## slab of Ge(111) whose top-layer atoms are each capped with one H, etch step (*Ge)3GeH + H2O(g) + NH3(g) → (*Ge)3Ge(OH) + H2(g) + NH3(g) (H2O replacing H, with NH3 as the proton's relay), simulation cell of 1.25 nm²
r²SCAN+rVV10 results
remark: not checked against measurements
total binding energy of the two coadsorbed reactants relative to the free molecules and surface (negative if bound): -0.59 eV
energy of reaction for infinitely separated reactants and products: -0.03 eV
energy of the adsorbed products relative to the separated reactants: -0.28 eV
energy cost of releasing both volatile products from the surface into the gas phase: 0.26 eV